First-principles data

Q: What does r2SCAN+rVV10 give for LaHAt2 [P63/mmc]?
A: The volume is 31.6 Å³ per atom.

Task: estimate the r2SCAN meta-GGA result for the S_N-C_B associate in cubic BN [F-43m] (remark: C_B–S_N can rearrange into a lower defect).
Answer: E(2+/1+) - E_VBM 3.35 eV

Q: What does r2SCAN with HSE06 band edges give for the V_O defect in hexagonal ZnCaOS [P6_3mc] (at the allowed chemical potentials that minimize its formation energy) (remark: further charges may be stable)?
A: The formation energy ΔEf with the Fermi level at the center of the bandgap is 1.64 eV.

Q: What does r2SCAN with HSE06 band edges give for the B_Al defect in monoclinic Al7BN8 [Cm] (on the 2a site, fractional coordinates 0.52, 0, 0.0) (remark: further charges may be stable)?
A: The E(2+/1+) - E_VBM is 0.00 eV, the E_CBM - E(2+/1+) is 5.09 eV, the E(1+/0) - E_VBM is 1.04 eV and the E_CBM - E(1+/0) is 4.04 eV.